DFT results

Crystal, Symmetry, Functional, Result
rubidium sodium cerium selenide (Rb3NaCe3Se8), R-3m, r2SCAN+SOC, valence-band spin splitting 0.00 meV; valence-band spin-splitting coefficient α 0.00 eV Å; energy separation of the spin-split conduction bands 0.00 meV; conduction-band spin-splitting coefficient α 0.00 eV Å
C10H8CaF4O6, C2/c, r2SCAN+SOC, valence-band spin splitting 0.00 meV; valence-band spin-splitting coefficient α 0.00 eV Å; energy separation of the spin-split conduction bands 0.00 meV; conduction-band spin-splitting coefficient α 0.00 eV Å
CsYP2Se4S3, C2, r2SCAN+SOC, valence-band spin splitting 61 meV; energy separation of the spin-split conduction bands 5 meV; conduction-band spin-splitting coefficient α 0.18 eV Å
cesium platinum telluride (Cs2PtTe2), Immm, r2SCAN+SOC, valence-band spin splitting 0.00 meV; valence-band spin-splitting coefficient α 0.00 eV Å; energy separation of the spin-split conduction bands 0.00 meV; conduction-band spin-splitting coefficient α 0.00 eV Å
barium bismuth selenide (Ba3Bi2Se6), C2/m, r2SCAN+SOC, valence-band spin splitting 0.00 meV; valence-band spin-splitting coefficient α 0.00 eV Å; energy separation of the spin-split conduction bands 0.00 meV; conduction-band spin-splitting coefficient α 0.00 eV Å
HgGeSe, P3m1, r2SCAN+SOC, valence-band spin splitting 57 meV; energy separation of the spin-split conduction bands 0.00 meV; conduction-band spin-splitting coefficient α 0.21 eV Å
sodium lanthanum titanium oxide (Na2La2Ti3O10), I4/mmm, r2SCAN+SOC, valence-band spin splitting 0.00 meV; valence-band spin-splitting coefficient α 0.00 eV Å; energy separation of the spin-split conduction bands 0.00 meV; conduction-band spin-splitting coefficient α 0.00 eV Å
ZnP, Pbca, r2SCAN+SOC, valence-band spin splitting 0.00 meV; valence-band spin-splitting coefficient α 0.00 eV Å; energy separation of the spin-split conduction bands 0.00 meV; conduction-band spin-splitting coefficient α 0.00 eV Å
PtSnS, Pca21, r2SCAN+SOC, valence-band spin splitting 62 meV; energy separation of the spin-split conduction bands 63 meV
CsCaPS4, P2_1/m, r2SCAN+SOC, valence-band spin splitting 0.00 meV; valence-band spin-splitting coefficient α 0.00 eV Å; energy separation of the spin-split conduction bands 0.00 meV; conduction-band spin-splitting coefficient α 0.00 eV Å
rubidium tetraphenylborate, I-42m, r2SCAN+SOC, valence-band spin splitting 0.00 meV; energy separation of the spin-split conduction bands 0.00 meV
potassium calcium rhodium chloride (KCaRhCl6), P-31c, r2SCAN+SOC, valence-band spin splitting 0.00 meV; valence-band spin-splitting coefficient α 0.00 eV Å; energy separation of the spin-split conduction bands 0.00 meV; conduction-band spin-splitting coefficient α 0.00 eV Å
PbMgIn2Br6, R3, r2SCAN+SOC, valence-band spin splitting 0.00 meV; energy separation of the spin-split conduction bands 14 meV; conduction-band spin-splitting coefficient α 0.16 eV Å
BaSrAsBr, R3m, r2SCAN+SOC, valence-band spin splitting 0.00 meV; energy separation of the spin-split conduction bands 0.00 meV
C14H17N5O, P-1, r2SCAN+SOC, valence-band spin splitting 0.00 meV; valence-band spin-splitting coefficient α 0.00 eV Å; energy separation of the spin-split conduction bands 0.00 meV; conduction-band spin-splitting coefficient α 0.00 eV Å
MeCN, Cmc2_1, r2SCAN+SOC, valence-band spin splitting 0.00 meV; energy separation of the spin-split conduction bands 0.00 meV
SnAs2Se4, R-3m, r2SCAN+SOC, valence-band spin splitting 0.00 meV; valence-band spin-splitting coefficient α 0.00 eV Å; energy separation of the spin-split conduction bands 0.00 meV; conduction-band spin-splitting coefficient α 0.00 eV Å
Rb2SiOS2, C2/m, r2SCAN+SOC, valence-band spin splitting 0.00 meV; valence-band spin-splitting coefficient α 0.00 eV Å; energy separation of the spin-split conduction bands 0.00 meV; conduction-band spin-splitting coefficient α 0.00 eV Å
potassium radium niobium oxide (K2RaNb2O7), I4/mmm, r2SCAN+SOC, valence-band spin splitting 0.00 meV; valence-band spin-splitting coefficient α 0.00 eV Å; energy separation of the spin-split conduction bands 0.00 meV; conduction-band spin-splitting coefficient α 0.00 eV Å
Pb3Se2Br2, C2/m, r2SCAN+SOC, valence-band spin splitting 0.00 meV; valence-band spin-splitting coefficient α 0.00 eV Å; energy separation of the spin-split conduction bands 0.00 meV; conduction-band spin-splitting coefficient α 0.00 eV Å
Ba5Bi2O9(O2), C2, r2SCAN+SOC, valence-band spin splitting 0.00 meV; energy separation of the spin-split conduction bands 0.00 meV
Cs2SeO3, P-3m1, r2SCAN+SOC, valence-band spin splitting 0.00 meV; valence-band spin-splitting coefficient α 0.00 eV Å; energy separation of the spin-split conduction bands 0.00 meV; conduction-band spin-splitting coefficient α 0.00 eV Å
C6H5FN2O2, P2_1/c, r2SCAN+SOC, valence-band spin splitting 0.00 meV; valence-band spin-splitting coefficient α 0.00 eV Å; energy separation of the spin-split conduction bands 0.00 meV; conduction-band spin-splitting coefficient α 0.00 eV Å
AtI, Cmcm, r2SCAN+SOC, valence-band spin splitting 0.00 meV; valence-band spin-splitting coefficient α 0.00 eV Å; energy separation of the spin-split conduction bands 0.00 meV; conduction-band spin-splitting coefficient α 0.00 eV Å
Al2TeSe2, I4_1md, r2SCAN+SOC, valence-band spin splitting 0.00 meV; energy separation of the spin-split conduction bands 0.00 meV; conduction-band spin-splitting coefficient α 0.11 eV Å
CaSn(AsO4)2, C2/m, r2SCAN+SOC, valence-band spin splitting 0.00 meV; valence-band spin-splitting coefficient α 0.00 eV Å; energy separation of the spin-split conduction bands 0.00 meV; conduction-band spin-splitting coefficient α 0.00 eV Å
lithium yttrium scandium sulfide (Li4Y3ScS8), R-3m, r2SCAN+SOC, valence-band spin splitting 0.00 meV; valence-band spin-splitting coefficient α 0.00 eV Å; energy separation of the spin-split conduction bands 0.00 meV; conduction-band spin-splitting coefficient α 0.00 eV Å
C4H10N4O6, P2_1/c, r2SCAN+SOC, valence-band spin splitting 0.00 meV; valence-band spin-splitting coefficient α 0.00 eV Å; energy separation of the spin-split conduction bands 0.00 meV; conduction-band spin-splitting coefficient α 0.00 eV Å
Li2BaGeTe4, I-42m, r2SCAN+SOC, valence-band spin splitting 0.00 meV; valence-band spin-splitting coefficient α 0.08 eV Å; energy separation of the spin-split conduction bands 0.00 meV
BaAl2TiO6, C2/c, r2SCAN+SOC, valence-band spin splitting 0.00 meV; valence-band spin-splitting coefficient α 0.00 eV Å; energy separation of the spin-split conduction bands 0.00 meV; conduction-band spin-splitting coefficient α 0.00 eV Å
Ag2HgSnF8, P2/m, r2SCAN+SOC, valence-band spin splitting 0.00 meV; valence-band spin-splitting coefficient α 0.00 eV Å; energy separation of the spin-split conduction bands 0.00 meV; conduction-band spin-splitting coefficient α 0.00 eV Å
cesium iridium telluride (CsIrTe2), R3m, r2SCAN+SOC, valence-band spin splitting 18 meV; energy separation of the spin-split conduction bands 37 meV